{"formula": "V₂Pd", "sg": "P4/nmm", "xc": "DFT-HSE06", "calculated energy band gap [eV]": 0.0}
{"formula": "strontium peroxide (100) surface", "sg": "Immm", "case": "14.7 Å thin film", "xc": "DFT-r2SCAN", "EA [eV]": 1.2}
{"formula": "TiS2", "sg": "R3m", "case": "sheet, 1 layer", "xc": "rev-vdW-DF2", "calculated direct band gap [eV]": 1.023}
{"formula": "Fe₂PdB₂", "sg": "P4/mbm", "xc": "r2SCAN+SOC", "average DOS within approximately ±0.4 eV of the Fermi level [states/eV per atom]": 0.572, "max. atomic spin moment ms [Bohr magnetons]": 2.567, "highest atom-resolved orbital moment mL in absolute value [Bohr magnetons]": 0.042}
{"formula": "Mn₄FeNi₁₅", "sg": "P4/mmm", "case": "Al atom occupying a Ni lattice site (AlNi) (site 1 of 6), dopant: Al, 6.67%", "xc": "DFT-HSE06", "average DOS within approximately ±0.4 eV of the Fermi level [states/eV per atom]": 0.280, "spin polarisation near the Fermi level [%]": -23.86, "net spin magnetisation per cell [Bohr magnetons]": 28.57, "max. atomic spin moment ms [Bohr magnetons]": 4.025}
{"formula": "W₂Re₂SSe₇", "sg": "P1", "case": "neutral Se-site vacancy (VSe) (site 6 of 7), supercell size: 24 atoms", "xc": "r2SCAN+rVV10", "average DOS within approximately ±0.4 eV of the Fermi level [states/eV per atom]": 0.319}
{"formula": "UCo₂Ge₂", "sg": "I4/mmm", "xc": "DFT-PBEsol", "average DOS within approximately ±0.4 eV of the Fermi level [states/eV per atom]": 1.716, "spin polarisation near the Fermi level [%]": 57.53, "max. atomic spin moment ms [Bohr magnetons]": 1.534}
{"formula": "Ba₃V₄O₁₃", "sg": "C2/c", "case": "H atom occupying an O lattice site (H_O) (site 1 of 7), 1 in every 26 substituted", "xc": "PBEsol+DMFT", "highest long-lived on-site d-electron moment in the paramagnetic (PM) phase [Bohr magnetons]": 0.461, "largest unscreened (instantaneous) d-shell local moment [Bohr magnetons]": 1.552}
{"formula": "IrAl₃", "sg": "P4₂/mnm", "case": "Fe atom occupying an Ir lattice site (FeIr), 1 in every 8 substituted", "xc": "vdW-DF2", "substitutional energy [eV]": 0.8}
{"formula": "SrScP", "case": "thin film exposing the (100) face, about 10 Å thick, orientation given in the ordered crystal's axes, with zirconium in place of the outermost scandium", "xc": "DFT-HSE06", "average DOS within approximately ±0.2 eV of the Fermi level [states/eV per atom]": 0.609}
{"formula": "In2CrAlO6", "sg": "R3", "xc": "DFT-PBEsol", "G_Hill [GPa]": 92.17, "VRH-averaged elastic modulus E [GPa]": 237.2, "stiffness matrix element C11 [GPa]": 354.1, "stiffness matrix element C12 [GPa]": 160.1}
{"formula": "InAl₇PAs₇", "sg": "Cm", "xc": "WC", "calculated largest energy gap near the Fermi level [eV]": 1.260, "calculated energy of the lowest unoccupied state relative to the highest occupied state [eV]": 1.260}